Computed values

| Compound | Functional | Remark | r(Ru···P) of the scissile bond in the transition structure [Å] | Modulus of the imaginary harmonic frequency of the transition structure on a rigid slab [cm-1] | net QTAIM charge on the adsorbate in the transition state [e] | Change in forward activation energy on including zero-point energy [eV] |
|---|---|---|---|---|---|---|
| the reaction Ru(PF3)5* → Ru(PF3)4* + PF3* on Ru(0001) | rev-vdW-DF2 | the saddle is mainly another motion than the bond's breaking | 2.33 | 53 | -0.10 | -0.02 |